DFT results

| crystal | symmetry | system | theory | remark | result |
|---|---|---|---|---|---|
| MoPd$_2$(110) slab | Cmcm | 8.3 Å film | GGA-PBEsol | - | specific surface energy 3.00 J m⁻² |
| HfZr$_2$N(100) slab | Cmc2$_1$ | 8.0 Å film | HSEsol | doubtful: it includes the strain energy of another functional's geometry | specific surface energy 2.36 J m⁻² |
| GaAlP$_2$ | Cm | - | GGA-PBEsol | - | atomic volume 20.3 Å³/atom |
| HfCuSi2 | - | (100) film, about 7 Å thick, with Au for the outermost Cu | r²SCAN | - | D(E) averaged from about 0.2 eV below to about 0.2 eV above E$_F$ 0.490 states/eV per atom |
| CoPdP | P4/nmm | substitutional nickel impurity at the cobalt site, 1 in 8 | HSE | - | D(E) averaged from about 0.4 eV below to about 0.4 eV above E$_F$ 0.234 states/eV per atom |
| Cd$_5$STe$_4$(100) slab | I$\bar{4}$m2 | 6.8 Å film | HLE16 | - | E$_{vac}$ − E$_{VBM}$ 6.59 eV |
| RbLiSnCl$_6$(11$\bar{2}$0) slab | P312 | 9.7 Å film | r²SCAN | - | E$_{vac}$ − E$_{VBM}$ 6.88 eV |
| Sc$_{12}$TiAl$_3$ | P4/mmm | substitutional lanthanum impurity at the scandium site (site 1 of 5), 1 in 24 | r2SCAN+SOC | doubtful: it includes the strain energy of another functional's geometry | substitution energy E$_{sub}$ 0.30 eV |
| InGa$_3$AsPSb$_2$ | I2$_1$2$_1$2$_1$ | - | r²SCAN | - | formation energy -0.30 eV atom⁻¹ |
| RbNaPtF$_6$ | P312 | neutral interstitial hydrogen atom, 27-atom cell | MS-B86bl | - | cell spin magnetic moment 1 Bohr magnetons; maximum local spin moment 0.607 Bohr magnetons |
| NaBa$_3$RuO$_6$ | R$\bar{3}$c | substitutional potassium impurity at the barium site, 1 in 12 | r2SCAN+rVV10 | not the ground state | substitution energy E$_{sub}$ 3.69 eV |
| Pb$_2$TaRuO$_6$ | R$\bar{3}$ | - | r²SCAN | - | lattice parameter a 5.678 Å; c 13.75 Å; theoretical density 10.28 g/cm³; ⟨d$_{NN}$⟩ 2.119 Å; shortest interatomic contact 1.987 Å |
| La3InO6 | Cmc21 | As substituting for O (site 4 of 4), 1 in 24 | DD-r2SCANH | - | calculated largest gap near E$_F$ 2.539 eV; calculated energy separation between the highest filled and lowest empty states 2.539 eV; cell spin magnetic moment 1 Bohr magnetons; maximum local spin moment 0.484 Bohr magnetons |
| HfZrAsP(11$\bar{2}$0) slab | P$\bar{3}$m1 | 5.5 Å film | r²SCAN | - | D(E) averaged from about 0.2 eV below to about 0.2 eV above E$_F$ 0.374 states/eV per atom |
| θ-Al$_2$Cu | - | substitutional titanium impurity at the copper site, 25% Ti | r²SCAN | - | lattice parameter a 6.063 Å; c 5.008 Å; average nearest-neighbor distance at the 10-coordinate dopant site 2.663 Å; ΔV$_{atom}$/V$_{atom}$ 6.537 % |
| InRhF$_6$ | C2/m | 2D slab, 3 layers | rVV10 | - | electron affinity (EA) 6.18 eV |
| iron(III) niobate | C2/m | substitutional fluorine impurity at the oxygen site (site 2 of 4), 1 in 24 | HSE | not the ground state | lattice parameter a 12.58 Å; length of lattice vector b 3.841 Å; c 6.678 Å; average nearest-neighbor distance at the 2-coordinate dopant site 2.030 Å; ΔV$_{atom}$/V$_{atom}$ 0.957 % |
| Li$_2$HgSiSe$_4$(100) slab | I$\bar{4}$2m | 5.7 Å film | HSE12 | - | calculated minimum direct band gap 2.557 eV |
| Li2O | P42/mnm | (001) surface, 13.8 Å film | rev-vdW-DF2 | - | electron affinity (EA) 2.08 eV |
| Sc$_2$ZnAl$_3$(10$\bar{1}$0) slab | P6$_3$/mmc | 13.8 Å film | MACE-MPA-0 (machine-learned potential) | - | specific surface energy 1.39 J m⁻² |
| NbVP | P31m | W substituting for V, 1 in 9 | r²SCAN | - | substitution energy E$_{sub}$ 1.08 eV |
| Ni8In3AuZn4 | Immm | - | PET-OMat-S (machine-learned potential) | - | atomic volume 13.7 Å³/atom |
| MnCo$_2$Al | P4/mmm | neutral cobalt antisite on the aluminum site, 32-atom cell | HSE | doubtful: the cells may be in different spin or electronic states, so their differences needn't come from the stated change | D(E) averaged from about 0.4 eV below to about 0.4 eV above E$_F$ 0.290 states/eV per atom; near-E$_F$ spin polarization -4.71 %; cell spin magnetic moment 51.89 Bohr magnetons; maximum local spin moment 3.614 Bohr magnetons |
| ZnSb2Te | R3m | neutral Zn-on-Te antisite, 28-atom cell, from the pure elements | r2SCAN+D3(BJ) | - | formation energy 3.08 eV |